Formula, Symmetry, Theory, Result
YbCu4Ag, F-43m, r²SCAN, mean Bader charge (Yb) 1.39 e; mean Bader charge (Cu) -0.26 e; mean Bader charge (Ag) -0.36 e
Hf3Cu4Ge4, Immm, r²SCAN, mean Bader charge (Hf) 1.56 e; mean Bader charge (Cu) -0.26 e; mean Bader charge (Ge) -0.91 e
Ca2Ni12Si7, P-6, r²SCAN, mean Bader charge (Ca) 1.35 e; mean Bader charge (Ni) -0.37 e; mean Bader charge (Si) 0.25 e
CeMnGe, P4/nmm, r²SCAN, mean Bader charge (Ce) 1.15 e; mean Bader charge (Mn) 0.38 e; mean Bader charge (Ge) -1.54 e
ZnNiFe4O8, R3m, r²SCAN+U, mean Bader charge (Zn) 1.34 e; mean Bader charge (Ni) 1.32 e; mean Bader charge (Fe) 1.90 e; mean Bader charge (O) -1.28 e
VMo5Si2, P-4m2, r²SCAN, mean Bader charge (V) 0.89 e; mean Bader charge (Mo) 0.11 e; mean Bader charge (Si) -0.72 e
Rb7O2Cl3, I4/mmm, r²SCAN+rVV10, mean Bader charge (Rb) 0.81 e; mean Bader charge (O) -1.51 e; mean Bader charge (Cl) -0.87 e
Mg2NbPt3, P4/mmm, r²SCAN, mean Bader charge (Mg) 1.61 e; mean Bader charge (Nb) 1.24 e; mean Bader charge (Pt) -1.49 e
EuPO4, P21/c, r²SCAN, mean Bader charge (Eu) 2.23 e; mean Bader charge (P) 3.88 e; mean Bader charge (O) -1.53 e
Li3Y3ZrSe8, R-3m, r²SCAN, mean Bader charge (Li) 0.91 e; mean Bader charge (Y) 1.96 e; mean Bader charge (Zr) 2.09 e; mean Bader charge (Se) -1.34 e
Hf2CuB2, Cmmm, r²SCAN, mean Bader charge (Hf) 1.59 e; mean Bader charge (Cu) -0.93 e; mean Bader charge (B) -1.12 e
Mg2IrIn, P63/mmc, r²SCAN, mean Bader charge (Mg) 1.53 e; mean Bader charge (Ir) -3.07 e; mean Bader charge (In) 0.01 e